Calculated properties

According to HSEsol, monoclinic PdAu6In2 (space group C2/m) has a calculated band gap of 0.00 eV.